compound & symmetry & case & method & remark & result \\
\hline
In1 Sb1 & #129 & - & r2SCAN+D4 & doubtful: it relaxed to a cell whose proportions differ from the given one's by over 8% & electronic density of states near the Fermi level (within about 0.2 eV) 0.246 states/eV per atom; Fermi-surface average of v$_F$ 5.390 10⁵ m/s \\
Pt1 W1 & #51 & - & r2SCAN & - & electronic density of states near the Fermi level (within about 0.2 eV) 0.574 states/eV per atom; Fermi-surface average of v$_F$ 4.413 10⁵ m/s \\
C2 Ge1 Mo1 & #156 & uniaxial [0001] strain of +4.5% & LDA & - & electronic density of states near the Fermi level (within about 0.2 eV) 0.430 states/eV per atom \\
Ge5 Sn1 & #44 & +1.6% isotropic strain within the (100) plane & PBEsol & - & electronic density of states near the Fermi level (within about 0.2 eV) 0.050 states/eV per atom; total energy per atom referenced to zero strain 5.015 meV/atom; average in-plane normal stress (+ tensile, − compressive) 2.045 GPa \\